Simulation summary

Task: estimate the HSE06 result for a titanium–vacancy defect pair (Ti_Hf–V_O) in baddeleyite-type hafnium oxide (charge -1, spin 1/2, on the O site with 3 Hf at a mean 2.08 Å, about C1 symmetry, nucleus: Hf with 6 O at 2.03 to 2.28 Å, 3.79 Å from the atom with the most spin).
Answer: spin density integrated over the atom's Voronoi cell -0.087 electrons, integrated s spin density inside the atomic PAW sphere -0.002 electrons, p-projected spin magnetization within the atom's PAW sphere -0.002 electrons and Nd↑ − Nd↓ in the atom's PAW sphere -0.046 electrons

Q: What does DD-PBE0 on HSE06 geometries give for a substitutional copper impurity at the silicon site in zincblende SiGe (F-43m, no. 216) (an ordered alloy, charge -2, spin 1/2, about Cs symmetry, nucleus: Ge with 1 Cu at 2.32 Å and 3 Si at 2.37 to 2.42 Å, 3.72 Å from the atom with the most spin, mean of 2 alike)?
A: The spin density integrated over the atom's Voronoi cell is 0.058 electrons.